Within SevenNet-l3i5 (machine-learned potential), RuPtGe2Si2 [R-3m] is found to have a ΔE_f of -0.30 eV per atom. Within rev-vdW-DF2, Ta2Ir5RuGe4 [I4/mmm, no. 139] (remark: doubtful: it includes the strain energy of another functional's geometry) is found to have a ΔE_f of -0.28 eV per atom. Within GGA-PBEsol, Re13Fe3 [Amm2] is found to have a ΔE_f of 0.08 eV per atom. 1T-vanadium ditelluride (FM) was studied in MS-PBEl (remark: doubtful: it includes the strain energy of another functional's geometry), where its ΔE_f equals -0.36 eV per atom. Within MACE-MPA-0 (machine-learned potential), Ba4Ni [Fdd2, no. 43] is found to have a ΔE_f of 0.00 eV per atom. Within r²SCAN, indium bismuthide [P2/m, no. 10] (ordering with P2/m symmetry, 50% of pairs unlike) is found to have a ΔE_f of 0.03 eV per atom. Within r²SCAN, MgNb2C [R3m, no. 160] is found to have a ΔE_f of -0.36 eV per atom. SrPtCuZn [R3m, no. 160] was studied in RPA@PBEsol (remark: doubtful: it includes the strain energy of another functional's geometry), where its ΔE_f equals -0.48 eV per atom. Within RPA@r2SCAN, CrB3 [R-3m] is found to have a ΔE_f of -0.22 eV per atom. Lu3C2 [P-3m1, no. 164] was studied in r2SCAN+SOC, where its ΔE_f equals -0.56 eV per atom. Within WC, W2RuCo3 [R-3m] (remark: doubtful: it includes the strain energy of another functional's geometry) is found to have a ΔE_f of 0.07 eV per atom. YS2 [P42/mnm] was studied in BLYP, where its ΔE_f equals -1.49 eV per atom. Within PET-OMat-S (machine-learned potential), SnGeS3 [P-31m, no. 162] (remark: doubtful: it includes the strain energy of another functional's geometry) is found to have a ΔE_f of -0.28 eV per atom. Within AM05, Fe8Co4SiGe3 [P-43m, no. 215] (remark: doubtful: it includes the strain energy of another functional's geometry) is found to have a ΔE_f of -0.26 eV per atom. Within GGA-PBEsol, Nb4Si2BC [P312, no. 149] is found to have a ΔE_f of -0.64 eV per atom. RuZrNbN2 [R3m, no. 160] was studied in BEEF-vdW (remark: doubtful: it includes the strain energy of another functional's geometry), where its ΔE_f equals -0.69 eV per atom. W2HfVN4 [R3m] was studied in SevenNet-l3i5 (machine-learned potential) (remark: doubtful: it relaxed to a cell whose proportions differ from the given one's by over 8%), where its ΔE_f equals -0.68 eV per atom. KCr2F7 [Cmmm, no. 65] was studied in HSE06 (remark: not the ground state; doubtful: it includes the strain energy of another functional's geometry), where its ΔE_f equals -2.92 eV per atom. RbKMgSnTe4 [P4_222, no. 93] was studied in HSE06, where its ΔE_f equals -0.79 eV per atom. Within PET-OMAD-S (machine-learned potential), Sr2SnP2 [Immm, no. 71] is found to have a ΔE_f of -0.85 eV per atom. Ta2VRu3 [P63/mmc] was studied in GGA-PBEsol, where its ΔE_f equals -0.22 eV per atom. CaAl2As2 [R-3m] was studied in r²SCAN, where its ΔE_f equals -0.83 eV per atom. WCo2 [Fd-3m, no. 227] (FM) was studied in WC (remark: doubtful: it includes the strain energy of another functional's geometry), where its ΔE_f equals -0.03 eV per atom. Ir8Ge [I4/mmm, no. 139] was studied in GGA-PBEsol, where its ΔE_f equals 0.08 eV per atom.